Compound; Symmetry; Case; Functional; ¹⁴N isotropic hyperfine coupling constant [MHz]; ¹⁴N anisotropic hyperfine constant b (A∥ = a + 2b) [MHz]; e²Qq/h (¹⁴N) [MHz]; Atomic spin population (Voronoi partitioning) [electrons]; Site-projected net spin of s character (PAW sphere) [electrons]; N_p↑ − N_p↓ in the atom's PAW sphere [electrons]
wurtzite AlN; P63mc; Ca on Al's site next to Zr on Al's site, charge +1, spin 1/2, about C1 symmetry, nucleus: N with 4 Al at 1.85 to 1.90 Å, 2.76 Å from the atom with the most spin; HSE06; 4.40; 3.82; -0.07; 0.066; 0.003; 0.050